{"formula": "ruthenium monoaluminide", "sg": "Pm-3m", "case": "In_Al center", "xc": "r2SCAN + defect scattering theory", "remark": "not checked against measurements", "specific residual resistivity (dilute limit) [μΩ cm per at.%]": 0.722}
{"formula": "single Na atom on freestanding 1H-MoS₂ monolayer with an S divacancy formed by removing the top and bottom S atoms of one column", "case": "where it lands, in a periodic sheet of 79 atoms", "xc": "HSE06+rVV10 on r2SCAN+rVV10 geometries", "top filled electronic level, measured from the vacuum level on the side where the atom sits [eV]": -5.22, "LUMO energy relative to the vacuum level on the atom's side [eV]": -4.01}
{"formula": "wurtzite Ga0.75Sc0.25N with Gd on 8.33% of the cation sites", "case": "stress-free, one quasi-random Ga32Sc12Gd4N48 cell", "xc": "r2SCAN+rVV10", "(Z*11 + Z*22)/2 of Ga, mean, with axis 3 along c [e]": 2.72, "mean Born effective charge of gallium parallel to the c axis [e]": 2.80, "(Z*11 + Z*22)/2 of Gd, mean, with axis 3 along c [e]": 3.18, "mean Born effective charge of gadolinium parallel to the c axis [e]": 3.48, "(Z*11 + Z*22)/2 of Sc, mean, with axis 3 along c [e]": 3.05, "mean Born effective charge of scandium parallel to the c axis [e]": 3.35}
{"formula": "β-Ga2O3", "sg": "C2/m", "case": "Te on O's site, on the O site with 3 Ga neighbours at a mean 1.91 Å, net spin 1 μB at charge +3 and 0 μB at charge +2", "xc": "r2SCAN meta-GGA", "remark": "one charge is never the lowest (negative U); the host also self-traps holes; such barriers missed their lab check, and real ones can be far lower", "ΔEb for hole capture, q = +2 (classical, from potential energy curves along the configuration coordinate) [eV]": 0.01, "Marcus barrier for hole capture in charge state +2 [eV]": 0.01}
{"formula": "anatase TiO2 with 1 Bi for Ti and 1 F for O in 8 formula units", "case": "lowest arrangement found, stress-free, space group Cm, the ideal anatase cell's axes a ≤ b", "xc": "r2SCAN+rVV10", "remark": "not checked against measurements; functionals give different space groups; includes local shifts around the defects", "average Ti polar off-centering along a [Å]": 0.021, "mean polar off-centring of titanium along the b axis [Å]": 0.000, "c component of the average Ti polar displacement [Å]": 0.067}
{"formula": "gas-phase ion-pair formation e⁻ + Co(CO)(NO)(CNMe) → Co(CO)(NO)⁺ + CNMe⁻ (as loosely held pieces) + e⁻", "case": "CNMe: methyl isocyanide", "xc": "B2GP-PLYP-D3(BJ)//ωB97X-D3(BJ)", "remark": "not checked against measurements", "thermochemical threshold at 0 K [eV]": 9.05}
{"formula": "gas-phase ion-pair formation e⁻ + TaCpCl4 → TaCpCl3⁺ + Cl⁻ + e⁻", "xc": "r2SCAN-D4//ωB97X-D3(BJ)", "remark": "not checked against measurements", "thermochemical threshold at 0 K [eV]": 6.10}
{"formula": "NH₂/NH-terminated amorphous Si₃N₄ (4.3 NH₂/nm², 4.3 NH/nm²)", "case": "reaction C5H7O2* + H2O → Hacac + OH* at a full inhibitor layer of acetylacetone (enol) (bound by Hacac + NH2* → C5H7O2* + NH3; 3.4 per nm²), 1.16 nm² cell, gas at 10 Pa", "xc": "transition-state theory on r2SCAN+rVV10", "remark": "this method missed its lab check on layers' densities and losses; a higher saddle may lie on the way; its edge-sharing tetrahedra may be unusually reactive; one patch of a glass that a learned potential made; the loss may only thin the layer; the slab has a lower form", "log10 of the site-normalised net rate (s⁻¹) at 150 °C, parallel reactions not considered": -5.8, "log10 of the site-normalised net rate (s⁻¹) at 250 °C, parallel reactions not considered": -4.7, "log10 of the site-normalised net rate (s⁻¹) at 350 °C, parallel reactions not considered": -3.9, "log10 of the site-normalised net rate (s⁻¹) at 450 °C, parallel reactions not considered": -3.3}
{"formula": "wurtzite Al0.67Sc0.33N with Ca on 2.08% of the cation sites and O on 2.08% of the anion sites", "case": "stress-free, one quasi-random Al31Sc16CaN47O cell", "xc": "DFT (PBEsol)", "remark": "the same calculation in r2SCAN+rVV10 missed its lab check", "thickness coupling coefficient kt² [%]": 27.2}
{"formula": "InGaZnO4", "sg": "P2/m", "case": "vacancy of Zn next to a vacancy of Zn, Ga and Zn ordered in rows, charge -1, spin 1/2, about C1 symmetry, nucleus: O with 1 O at 1.31 Å and 1 Ga at 2.00 Å, 1.31 Å from the atom with the most spin", "xc": "PBEsol on HSE06 geometries", "isotropic ¹⁷O hyperfine constant A_iso [MHz]": -18.7, "A_dip(¹⁷O) (A∥ = A_iso + 2A_dip) [MHz]": -75.8, "electric quadrupole interaction constant eQV_zz/h of O-17 [MHz]": -13.1, "net spin within the atom's Voronoi cell [electrons]": 0.453}
{"formula": "HCl adsorbed on fluorinated wurtzite ZnO(0001), with 5.6 bridging F per nm²", "case": "coverage 0.92 per nm², reacted: split into Cl (on Zn) and H (on O), 1 Cl-H bond opened", "xc": "r2SCAN+rVV10", "remark": "not checked against measurements; the slab has an unscreened polarization field", "ΔE_ads, reactive, from the gas phase (exothermic < 0) [eV]": -1.55}
{"formula": "gas-phase dissociative electron attachment e⁻ + Ge(OH)(dmap) → Ge(dmap)⁻ (rearranged) + OH", "case": "dmap: 1-dimethylamino-2-propoxo", "xc": "ωB97M-V//ωB97X-D3(BJ)", "remark": "not checked against measurements", "thermochemical threshold at 0 K [eV]": 4.40}
{"formula": "electron-attachment-induced cleavage of vapor-phase VO(OH)₃ into neutral V(OH)₃ and the atomic oxygen anion", "xc": "r2SCAN-D4//ωB97X-D3(BJ)", "remark": "not checked against measurements", "thermochemical threshold at 0 K [eV]": 5.24}
{"formula": "aluminium antimonide", "sg": "F-43m", "case": "Niᵢ center", "xc": "HSE06 hybrid DFT", "remark": "a lower state may be missing; spin-orbit coupling matters here, and is left out; less sure for a partly filled d or f shell; this method missed its lab check", "E(1+/0) - E_VBM [eV]": 0.50, "E_CBM - E(1+/0) [eV]": 1.26}
{"formula": "the gas-phase ion-pair formation e⁻ + MoO2(acac)2 → MoO2(acac)⁺ + acac⁻ + e⁻", "case": "acac: acetylacetonato", "xc": "r2SCAN-D4//ωB97X-D3(BJ)", "remark": "not checked against measurements", "thermochemical threshold at 0 K [eV]": 7.54}
{"formula": "Si diffusion along the Σ = 5 symmetrical [001] tilt boundary on the (310) plane in body-centred cubic Mo", "xc": "RPBE", "remark": "the same calculation in r2SCAN missed its lab check", "migration energy of the Si interstitial or interstitialcy along [001] [eV]": 1.58, "migration energy of the Si interstitial or interstitialcy along [1-30] [eV]": 1.58}
{"formula": "gas-phase reaction GaMe2(OEt) → GaHMe2 + MeCHO", "xc": "transition-state theory on ωB97M-V//PBE0-D3(BJ)", "remark": "not checked against measurements; the saddle lies below the separated products", "log10 of the first-order rate coefficient at the high-pressure limit, in s⁻¹, at 200 °C": -1.6, "log10 of the first-order rate coefficient at the high-pressure limit, in s⁻¹, at 300 °C": 1.0, "log10 of the first-order rate coefficient at the high-pressure limit, in s⁻¹, at 400 °C": 2.9}
{"formula": "gas-phase dissociative electron attachment e⁻ + InMe(O2CH) → InMe⁻ + O2CH", "xc": "PBE0-D3(BJ)//ωB97X-D3(BJ)", "remark": "not checked against measurements", "thermochemical threshold at 0 K [eV]": 2.68}
{"formula": "transfer of N(CH₃)₂ from adsorbed Al(N(CH₃)₂)I to the Al-terminated Al₃Ta(110) surface leaving adsorbed AlI", "xc": "harmonic transition-state theory on rev-vdW-DF2", "remark": "this method missed its lab check on barriers", "log10 of the rate constant of the forward reaction in s⁻¹ at 200 °C": 1.3, "log10 of the rate constant of the forward reaction in s⁻¹ at 300 °C": 3.4, "log10 of the rate constant of the forward reaction in s⁻¹ at 400 °C": 4.9}
{"formula": "elementary step N₂H₄* → NH₂NH* + H* on Cl-covered Rh(111) with 6.0 preadsorbed Cl atoms per nm²", "case": "1.01 nm² cell", "xc": "rev-vdW-DF2", "remark": "this method missed its lab check on clean surfaces' barriers; any barrier to entering the layer is left out", "transition-state energy relative to the gas-phase reactant [eV]": -0.55}
{"formula": "interstitial C at the Σ9 (221)[1-10] symmetric tilt grain boundary in fluorite CoSi2", "case": "0.79 solute atoms per nm²", "xc": "RPBE", "remark": "not checked against measurements", "segregation energy at the most favourable site relative to the corresponding bulk CoSi₂ site, negative if bound [eV]": -0.83}
{"formula": "e + ReO₃(OH) → OH + ReO₃+ + 2e (dissociative ionization, gas phase)", "xc": "B2GP-PLYP-D3(BJ)//ωB97X-D3(BJ)", "remark": "not checked against measurements", "thermochemical threshold at 0 K [eV]": 14.91}
{"formula": "gaseous Cu(OtBu)", "case": "name: (tert-butoxo)copper", "xc": "binary-encounter-Bethe (BEB) theory on Hartree-Fock orbitals with an ωB97M-V threshold", "remark": "not checked against measurements; Hartree-Fock's electronic state may differ from DFT's", "σ_max (total electron-impact ionization) [Å²]": 15.4, "electron kinetic energy at the ionisation cross-section peak (E_peak) [eV]": 90}
{"formula": "surface reaction RuO(C₆H₆)_ads → RuO_ads + C₆H₆_ads over Ru(10-15)", "xc": "optB88-vdW//rev-vdW-DF2", "remark": "the same calculation in rev-vdW-DF2 missed its lab check; a bond is so stretched that an adsorbate may be little more than its pieces", "activation energy (Ea) relative to the adsorbed reactant state [eV]": 0.20}